Simulation summary

Compound & System & Method & Remark & Result \\
\hline
slab of Ge(111) whose top-layer atoms are each capped with one H & etch step (*Ge)GeH2Cl → *GeH + GeHCl(g) (GeHCl leaving), 1.25 nm² cell & RPBE//r2SCAN+rVV10 & r2SCAN+rVV10 missed its lab check on barriers; the saddle covers only part of the step & reaction barrier 1.44 eV; effective barrier (largest energy rise from an earlier to a later state along the pathway, including desorption) 1.44 eV \\
α-cristobalite SiO2(101) with 4.9 single silanols per nm² & reaction O-H* + Co(EtCp)2 → O-Co(EtCp)* + EtCpH (first ligand exchange), 1.63 nm² cell & rev-vdW-DF2//r2SCAN+rVV10 & r2SCAN+rVV10 missed its lab check on barriers; a spin crossing wasn't calculated & forward reaction barrier from the adsorbed state 1.33 eV; apparent activation energy (TS relative to the separated reactants) 0.53 eV; Eb,rev referenced to the adsorbed products 0.59 eV \\
slab of Si(110) whose top-layer atoms are each capped with one H & etch step (*Si)(*SiH)2Si• + CHF3(g) → (*Si)(*SiH)2SiF + CHF2(g) (the dangling bond taking F from CHF3), 1.25 nm² cell & HSE06-D3(BJ)//r2SCAN+rVV10 with a ωB97M-V cluster correction & r2SCAN+rVV10 missed its lab check on barriers; semilocal DFT tends to lower or remove radicals' barriers & ΔE‡ relative to the adsorbed reactants 1.49 eV; E(TS) − E(separated reactants) 1.35 eV; reverse activation barrier with respect to the adsorbed final state 1.78 eV; effective barrier (largest energy rise from an earlier to a later state along the pathway, including desorption) 1.49 eV \\